SrTe2F10 [C2/c], Sb on Te's site, in the growth that favours it most | r²SCAN+rVV10 with HSE06 band edges | charge-state +1 formation energy (EF at the VB maximum) -2.31 eV | charge-state 0 formation energy (EF at the VB maximum) 1.19 eV | charge-state -1 formation energy (EF at the VB maximum) 3.51 eV
orthorhombic BiSbSe3 [Pnma], Tb on Bi's site, in the growth that favours it most | r²SCAN+rVV10 with HSE06 band edges | charge-state +2 formation energy (EF at the VB maximum) -0.55 eV | charge-state +1 formation energy (EF at the VB maximum) 0.26 eV | charge-state 0 formation energy (EF at the VB maximum) 0.24 eV | charge-state -1 formation energy (EF at the VB maximum) 1.88 eV | charge-state -2 formation energy (EF at the VB maximum) 3.05 eV
Sr2In2O5 [C2/m], Li on Sr's site, in the growth that favours it most | r²SCAN with HSE06 band edges (remark: further charges may be stable) | charge-state +1 formation energy (EF at the VB maximum) 1.78 eV | charge-state 0 formation energy (EF at the VB maximum) 1.37 eV | charge-state -1 formation energy (EF at the VB maximum) 2.41 eV
Tl₂SiS₃ [P1̄, triclinic], thallium-on-sulfur antisite (Tl_S), site 2i at 0.13 0.51 0.23, in the growth that favours it most | r²SCAN+rVV10 with HSE06 band edges (remark: further charges may be stable) | charge-state +3 formation energy (EF at the VB maximum) -1.45 eV | charge-state +2 formation energy (EF at the VB maximum) -0.73 eV | charge-state +1 formation energy (EF at the VB maximum) 0.03 eV | charge-state 0 formation energy (EF at the VB maximum) 1.90 eV | charge-state -1 formation energy (EF at the VB maximum) 3.87 eV | charge-state -2 formation energy (EF at the VB maximum) 6.38 eV
CdIn4P4Se [R3m], Cd on In's site, site 3a at 0 0 0.59, in the growth that favours it most | r²SCAN+rVV10 with HSE06 band edges | charge-state 0 formation energy (EF at the VB maximum) 0.74 eV | charge-state -1 formation energy (EF at the VB maximum) 0.80 eV
m-zirconium oxide, nitrogen-on-oxygen substitution (N_O), site 4e at 0.43 0.17 0.66, in the growth that favours it most | r²SCAN with HSE06 band edges (remark: further charges may be stable) | charge-state +3 formation energy (EF at the VB maximum) -2.66 eV | charge-state +2 formation energy (EF at the VB maximum) -1.14 eV | charge-state +1 formation energy (EF at the VB maximum) 0.53 eV | charge-state 0 formation energy (EF at the VB maximum) 2.24 eV | charge-state -1 formation energy (EF at the VB maximum) 4.29 eV
CdHgO₂ [R3̄m, rhombohedral], lithium-on-cadmium substitution (Li_Cd), in equilibrium with the phases into which the crystal would decompose | r²SCAN with HSE06 band edges | charge-state +1 formation energy (EF at the VB maximum) 2.76 eV | charge-state 0 formation energy (EF at the VB maximum) 2.36 eV | charge-state -1 formation energy (EF at the VB maximum) 2.59 eV
orthorhombic aluminium molybdate, interstitial oxygen (Oᵢ), in the growth that favours it most | r²SCAN with HSE06 band edges | charge-state +2 formation energy (EF at the VB maximum) 2.12 eV | charge-state +1 formation energy (EF at the VB maximum) 1.34 eV | charge-state 0 formation energy (EF at the VB maximum) 2.54 eV | charge-state -1 formation energy (EF at the VB maximum) 5.80 eV | charge-state -2 formation energy (EF at the VB maximum) 9.29 eV
antifluorite diberyllium carbide, aluminum-on-carbon substitution (Al_C), in the growth that favours it most | r²SCAN with HSE06 band edges (remark: further charges may be stable) | charge-state +3 formation energy (EF at the VB maximum) 7.32 eV | charge-state +2 formation energy (EF at the VB maximum) 7.39 eV | charge-state +1 formation energy (EF at the VB maximum) 7.88 eV | charge-state 0 formation energy (EF at the VB maximum) 8.86 eV | charge-state -1 formation energy (EF at the VB maximum) 10.27 eV
pectolite (NaCa₂Si₃O₉H), lanthanum-on-calcium substitution (La_Ca), site 2i at 0.36 0.9 0.14, in the growth that favours it most | r²SCAN with HSE06 band edges (remark: further charges may be stable) | charge-state +1 formation energy (EF at the VB maximum) -2.69 eV | charge-state -1 formation energy (EF at the VB maximum) 9.99 eV
ZnMg₂P₂ [P3m1, trigonal], zinc-on-phosphorus antisite (Zn_P), site 1a at 0 0 0.61, in the growth that favours it most | r²SCAN with HSE06 band edges (remark: further charges may be stable) | charge-state -3 formation energy (EF at the VB maximum) 6.18 eV
GaLiSi₂O₆ clinopyroxene [C2/c, monoclinic], magnesium-on-lithium substitution (Mg_Li), in the growth that favours it most | r²SCAN with HSE06 band edges (remark: The perfect crystal gains by a distortion that a defect or a carrier set off in another calculation, so it is probably unstable at 0 K, and these numbers are for the undistorted form) | charge-state +1 formation energy (EF at the VB maximum) -3.63 eV | charge-state -1 formation energy (EF at the VB maximum) 8.47 eV
indium(III) phosphide, tin-on-indium substitution (Sn_In), in the growth that favours it most | r²SCAN+rVV10 with HSE06 band edges (remark: further charges may be stable) | charge-state +1 formation energy (EF at the VB maximum) -0.77 eV | charge-state 0 formation energy (EF at the VB maximum) 0.64 eV
BaBe2Si2O7 [Pmn21], F on O's site, site 4b at 0.13 0.73 0.86, in the growth that favours it most | r²SCAN with HSE06 band edges | charge-state +1 formation energy (EF at the VB maximum) -3.29 eV | charge-state 0 formation energy (EF at the VB maximum) 3.10 eV | charge-state -1 formation energy (EF at the VB maximum) 8.48 eV
FeSi-type ruthenium monosilicide, antimony-on-silicon substitution (Sb_Si), in the growth that favours it most | r²SCAN with HSE06 band edges (remark: further charges may be stable) | charge-state +1 formation energy (EF at the VB maximum) 1.12 eV | charge-state 0 formation energy (EF at the VB maximum) 1.77 eV
wollastonite (CaSiO3) [P-1], interstitial Si, in the growth that favours it most | r²SCAN with HSE06 band edges | charge-state +4 formation energy (EF at the VB maximum) -9.01 eV | charge-state +3 formation energy (EF at the VB maximum) -6.11 eV | charge-state +2 formation energy (EF at the VB maximum) -4.03 eV | charge-state +1 formation energy (EF at the VB maximum) 0.44 eV | charge-state -1 formation energy (EF at the VB maximum) 9.99 eV | charge-state -2 formation energy (EF at the VB maximum) 15.69 eV